Calculated properties

PBE gives the 3C-SiC(1 1 0) surface (10.8-Å-thick slab passivated with hydrogen) an electron affinity (EA) of 3.26 eV.
HSEsol predicts that a (0001)-oriented film of SnMgO3 (about 10 Å thick, with zinc in place of the outermost magnesium) has an electron affinity (EA) of 4.09 eV.